Simulation summary

According to r2SCAN on r2SCAN+rVV10 geometries, a surface Ru atom (bonded to 9 Ru, and to N and Hf of the adsorbate; 0.2 Å above the adsorbate-free surface's top heavy atom; one of 2 alike) beside intact adsorbed Hf(NEtMe)4 on bare (0001)-oriented ruthenium surface (coverage 0.63 per nm²) has a Bader atomic charge q(Ru) in the electronic ground state of -0.06 e and a Bader charge on core-ionised Ru, counting the hole's positive charge of -0.31 e. According to scalar-relativistic r2SCAN, the rhodium–platinum neutral-atom pair in isolation (lowest electronic state found) has an energy of the next electron configuration found above the lowest at 0.4 Å separation of 0.55 eV, an energy of the next electron configuration found above the lowest at 0.45 Å separation of 0.27 eV, an energy of the next electron configuration found above the lowest at 0.5 Å separation of 0.59 eV, an energy of the next electron configuration found above the lowest at 0.6 Å separation of 0.03 eV, an energy of the next electron configuration found above the lowest at 0.7 Å separation of 0.22 eV and an energy of the next electron configuration found above the lowest at 0.8 Å separation of 0.65 eV. According to r2SCAN+rVV10, a C atom (bonded to H, 2 C and Ru; one of 10 alike) of gaseous bis(cyclopentadienyl)ruthenium (RuCp2) (isolated molecule) has a r(C-H) of 1.08 Å, a C–C bond length of 1.43 Å and a r(C-Ru) of 2.18 Å. At the harmonic transition-state theory on optB88-vdW//rev-vdW-DF2 level, the surface step CoCl2* + Zn* → CoCl* + ZnCl* on the (0001) face of cobalt (remark: the same calculation in rev-vdW-DF2 missed its lab check on barriers; the saddle is only one stage's, and another may be higher; DFT didn't follow the whole path; the saddle is mainly another motion than the bond's breaking) shows a 200 °C forward rate constant per site at unit coverages, log10(k/s⁻¹) of 8.8, a 300 °C forward rate constant per site at unit coverages, log10(k/s⁻¹) of 9.5, a 400 °C forward rate constant per site at unit coverages, log10(k/s⁻¹) of 10.0 and a 300 °C reverse rate constant per site at unit coverages, log10(k/s⁻¹) of 11.5. According to HSE06 on r2SCAN+rVV10 geometries, Ti-doped monoclinic HfO2 (P21/c) with 6.25% of cation sites substituted (clamped to the polar phase's (111) plane at -3% biaxial strain, in its own lowest orientation, one quasi-random Hf30Ti2O64 cell) (remark: not checked against measurements; the monoclinic phase is strongly distorted) has a calculated E_gap (counting any defect levels) of 5.0 eV. According to DFT-PBEsol, the Al vacancy on Li-terminated L12 Al3Li(100) (top atoms shifted to the lowest form found in the cut's own cell) (remark: the same calculation in r2SCAN missed its lab check on pure metals' adatoms; this form of the face wouldn't be stable in equilibrium) has a migration activation energy of 0.58 eV. At the DD-PBE0 level, hydrogen interstitial (H_i) in a-In-Ga-Zn-O with In:Ga:Zn = 2:1:1 (171-atom sample no. 5) (remark: a learned potential made the glass; not checked against measurements) shows a conduction band minimum minus the (+1/-1) transition level from the lowest formation energy over sites in each charge state (only the hydride included for -1) of -0.72 eV and an EC − ε(+1/-1) with each charge state at its lowest-energy site of -0.39 eV. According to r2SCAN ΔSCF, an O atom (bonded to 3 Hf at 2.04 to 2.33 Å and 1 W at 2.06 Å; 2.1 Å into the monoclinic HfO2(010) from the electrode's outer plane) in a stack of monoclinic HfO2(010) between W(110) electrodes (remark: atoms' shifts narrowly missed their lab check; one small model of the interface; the oxide's binding energies are probably too high) has a Fermi-level-referenced O 1s binding energy (calibrated with one measured line) of 530.73 eV. According to hybrid DFT (HSE06), substitutional Cr–S vacancy complex, with Cr at the Mo site, in freestanding monolayer 2H-MoS2 (remark: the spin is unsure; such sites, shapes and spins missed their lab check) has a spin magnetic moment per supercell, charge state 0 of 2 μB. At the r2SCAN+rVV10//rev-vdW-DF2 level, the splitting of surface-bound BF into adsorbed boron and fluorine atoms on Mo(111) (remark: the same calculation in rev-vdW-DF2 missed its lab check) shows a barrier height from the adsorbed reactant to the transition state of 0.70 eV. According to PBEsol (partly with r2SCAN force constants) + T-matrix and Boltzmann transport, substitutional Mo on the Ga site (Mo_Ga) in wurtzite GaN [P6_3mc, no. 186] (charge +3, no free-carrier scattering, 1e20 defects/cm³) (remark: the same calculation in r2SCAN missed its lab check on dopants that give free carriers; from a small supercell, whose images affect the defect strongly) has an avg. phonon-defect scattering rate (ΔM only, f = 1 THz) of 0.0072 ns⁻¹, an avg. phonon-defect scattering rate (ΔM only, f = 1.5 THz) of 0.039 ns⁻¹, an avg. phonon-defect scattering rate (ΔM only, f = 2 THz) of 0.14 ns⁻¹, an avg. phonon-defect scattering rate (ΔM only, f = 3 THz) of 1.2 ns⁻¹, an avg. phonon-defect scattering rate (ΔM only, f = 4 THz) of 9.8 ns⁻¹ and an avg. phonon-defect scattering rate (ΔM only, f = 6 THz) of 9.9 ns⁻¹. According to ωB97M-V/C-PCM//B3LYP-D4, the aqueous cleavage of the Si-O bond of Si(CH3)-O at a corner of the cage Si4O6, whose other corners bear H (a cluster model of a low-k organosilicate) by water (3 further explicit waters, in pure water, direct path with no adduct) (remark: this method missed its lab check) has a Δ‡G at 25 °C (greatest increase from the reactants or any preceding local minimum) of 96.3 kJ/mol and a per-bond log10 TST rate (rate in s⁻¹) in water alone at T = 25 °C of -4.1. According to HSE06-D3(BJ)//r2SCAN+rVV10, the reaction Zr(acac)2* + F* + Sn(acac)2(g) → Zr(acac)3* + SnF(acac)(g) at a top Zr atom (originally bonded to already come out onto the surface, 6.4 Å from its site, and has 6 F) on F-covered monoclinic ZrO2(-111), 18.0 F atoms/nm² (in a rebuilt form of the surface, 1.33 nm² cell) (remark: not checked against measurements; crowded by its periodic images; includes a rearrangement of the surface; the surface has many rebuilt forms, and lower ones may exist; the surface is metastable, as it has a lower form) has a ligand uptake energy (negative = exothermic) of -0.13 eV. According to rev-vdW-DF2, an antiparallel ZrSe2 homobilayer switching from AbC AcB to AbC BaC stacking by interlayer sliding (under a vertical pressure of 1 GPa, sites lettered from the bottom, anions in capitals) (remark: not checked against measurements; sensitive to the choice of valence shells) has a shear domain wall energy (Frenkel-Kontorova model) of 0.746 eV/nm, a tensile domain wall energy (Frenkel-Kontorova model) of 1.170 eV/nm and a Frenkel–Kontorova width of a tensile-type domain wall of 5.65 nm. According to RPBE//rev-vdW-DF2, the (10-10) TaSi2 surface [P6_422, no. 181] (outer planes as cut: Si2/Ta/Si2/Si at depths of 0.0/0.7/1.3/2.0 Å) (remark: not checked against measurements) has a work function Φ of 4.5 eV. Experimentally, TaSi2 (P6222) has a work function of 4.71 eV (298 K). According to DFT (r2SCAN), an O atom (bonded to 3 In and 1 Ga; 3.03 Å from the defect) at an O vacancy (charge 0; the missing O was bonded to 4 In; nearest metals In at 2.0 Å, In at 2.1 Å, In at 2.5 Å, In at 2.5 Å and Ga at 3.5 Å) in underdense amorphous InGaZnO4 of density 5.53 g/cm³ (remark: such values missed their lab check; a learned potential made the glass) has a ¹⁷O quadrupole coupling C_Q (eQV_zz/h) of -2.55 MHz and a quadrupolar asymmetry of 0.84.